Simulation summary

Calculations on C$_4$H$_8$AgNO$_2$S in P2$_1$2$_1$2$_1$ with r2SCAN+rVV10 yield an in-plane electron effective mass of 6.5 m_e, a density-of-states mass of conduction electrons of 8.3 m_e, an effective density of states in the conduction band at 300 K of 6e+20 cm^-3, an energy separation between the two lowest conduction bands of 0.00 eV, a m$_h$* of 3.9 m_e and an in-plane hole effective mass m*$_h$,∥ of 3.0 m_e.

With r2SCAN+rVV10, we obtain for SiTe in Cmc2$_1$ an in-plane electron effective mass of 0.23 m_e, a density-of-states mass of conduction electrons of 0.53 m_e, an effective density of states in the conduction band at 300 K of 9.8e+18 cm^-3, an energy separation between the two lowest conduction bands of 0.91 eV, a m$_h$* of 0.66 m_e and an in-plane hole effective mass m*$_h$,∥ of 0.54 m_e.

With r2SCAN+rVV10, we obtain for Ba(AsF6)2 in P1 an in-plane electron effective mass of 0.97 m_e, a density-of-states mass of conduction electrons of 0.94 m_e, an effective density of states in the conduction band at 300 K of 2.3e+19 cm^-3, an energy separation between the two lowest conduction bands of 0.68 eV, a m$_h$* of 45 m_e and an effective hole mass for density of states calculations of 32 m_e.

With r2SCAN+rVV10, we obtain for C$_4$H$_5$CdN$_3$O$_6$ in P2$_1$/c an in-plane electron effective mass of 33 m_e, a density-of-states mass of conduction electrons of 11 m_e, an effective density of states in the conduction band at 300 K of 8.9e+20 cm^-3, an energy separation between the two lowest conduction bands of 0.00 eV, a m$_h$* of 14 m_e and an in-plane hole effective mass m*$_h$,∥ of 13 m_e.

With r2SCAN+rVV10, we obtain for C$_{10}$H$_6$AgNO$_2$ in C2/c an in-plane electron effective mass of 4.5 m_e, a density-of-states mass of conduction electrons of 4.2 m_e, an effective density of states in the conduction band at 300 K of 2.1e+20 cm^-3, an energy separation between the two lowest conduction bands of 0.00 eV, a m$_h$* of 36 m_e and an in-plane hole effective mass m*$_h$,∥ of 27 m_e.

Calculations on MoNCl$_3$ in P-1 with r2SCAN+rVV10 yield an in-plane electron effective mass of 13 m_e, a density-of-states mass of conduction electrons of 13 m_e, an effective density of states in the conduction band at 300 K of 1.1e+21 cm^-3, an energy separation between the two lowest conduction bands of 0.01 eV, a m$_h$* of 6.4 m_e and an in-plane hole effective mass m*$_h$,∥ of 7.1 m_e.

With r2SCAN+U+rVV10, we obtain for Cd$_2$FeI$_6$ in C2/m an in-plane electron effective mass of 1.1 m_e, a density-of-states mass of conduction electrons of 2.7 m_e, an effective density of states in the conduction band at 300 K of 1.1e+20 cm^-3, an energy separation to the next conduction band of the same spin of 0.20 eV, a m$_h$* of 2.0 m_e and an in-plane hole effective mass m*$_h$,∥ of 1.4 m_e.

With r2SCAN+rVV10, we obtain for SrCa$_2$Br$_6$ in C2/m an in-plane electron effective mass of 0.74 m_e, a density-of-states mass of conduction electrons of 1.4 m_e, an effective density of states in the conduction band at 300 K of 4.1e+19 cm^-3, an energy separation between the two lowest conduction bands of 0.23 eV, a m$_h$* of 1.2 m_e and an in-plane hole effective mass m*$_h$,∥ of 2.2 m_e.

Calculations on MoO(OH) in P21/m with r2SCAN+U+rVV10 yield an in-plane electron effective mass of 1.1 m_e, a density-of-states mass of conduction electrons of 3.2 m_e, an effective density of states in the conduction band at 300 K of 1.4e+20 cm^-3, an energy separation to the next conduction band of the same spin of 0.02 eV, a m$_h$* of 1.6 m_e and an in-plane hole effective mass m*$_h$,∥ of 1.6 m_e.

With r2SCAN+rVV10, we obtain for VSbO$_2$F$_6$ in P-1 an in-plane electron effective mass of 12 m_e, a density-of-states mass of conduction electrons of 15 m_e, an effective density of states in the conduction band at 300 K of 1.5e+21 cm^-3, an energy separation between the two lowest conduction bands of 0.14 eV, a m$_h$* of 16 m_e and an in-plane hole effective mass m*$_h$,∥ of 11 m_e.

Calculations on AgAsS$_2$ in P2$_1$/c with r2SCAN+rVV10 yield an in-plane electron effective mass of 0.31 m_e, a density-of-states mass of conduction electrons of 0.36 m_e, an effective density of states in the conduction band at 300 K of 5.3e+18 cm^-3, an energy separation between the two lowest conduction bands of 0.88 eV, a m$_h$* of 0.85 m_e and an in-plane hole effective mass m*$_h$,∥ of 0.69 m_e.

With r2SCAN+rVV10, we obtain for PbZnSn2Cl8 in P-1 an in-plane electron effective mass of 2.1 m_e, a density-of-states mass of conduction electrons of 3.1 m_e, an effective density of states in the conduction band at 300 K of 1.4e+20 cm^-3, an energy separation between the two lowest conduction bands of 0.21 eV, a m$_h$* of 1.8 m_e and an in-plane hole effective mass m*$_h$,∥ of 1.9 m_e.

Calculations on C12H8N4Nd2O14 in C2/c with r2SCAN+rVV10 yield an in-plane electron effective mass of 12 m_e, a density-of-states mass of conduction electrons of 9.0 m_e, an effective density of states in the conduction band at 300 K of 6.7e+20 cm^-3, an energy separation between the two lowest conduction bands of 0.00 eV, a m$_h$* of 4.1 m_e and an in-plane hole effective mass m*$_h$,∥ of 3.1 m_e.

With r2SCAN+rVV10, we obtain for Cd(H$_2$PO$_3$)$_2$·H$_2$O in P-1 an in-plane electron effective mass of 1.4 m_e, a density-of-states mass of conduction electrons of 2.6 m_e, an effective density of states in the conduction band at 300 K of 1.1e+20 cm^-3, an energy separation between the two lowest conduction bands of 0.72 eV, a m$_h$* of 4.2 m_e and an in-plane hole effective mass m*$_h$,∥ of 4.8 m_e.

Calculations on AmCl$_4$ in P-1 with r2SCAN+rVV10 yield an in-plane electron effective mass of 40 m_e, a density-of-states mass of conduction electrons of 11 m_e, an effective density of states in the conduction band at 300 K of 9.2e+20 cm^-3, an energy separation to the next conduction band of the same spin of 0.00 eV, a separation between E$_c$↑ and E$_c$↓ of 1.21 eV and a m$_h$* of 4.3 m_e.

Calculations on PtS$_2$ in Pbca with r2SCAN+rVV10 yield an in-plane electron effective mass of 0.53 m_e, a density-of-states mass of conduction electrons of 1.8 m_e, an effective density of states in the conduction band at 300 K of 5.9e+19 cm^-3, an energy separation between the two lowest conduction bands of 0.00 eV, a m$_h$* of 0.74 m_e and an in-plane hole effective mass m*$_h$,∥ of 1.5 m_e.